DFT results

Task: estimate the PBEsol result for a random distribution of Ir on the Al sublattice of Al (space group Fm-3m, No. 225) (12.0 for every 100 atomic sites of the perfect crystal).
Answer: minimum Ir–Ir nearest-neighbor distance 2.85 Å, d_min(Ir–Al) 2.51 Å and minimum Al–Al nearest-neighbor distance 2.57 Å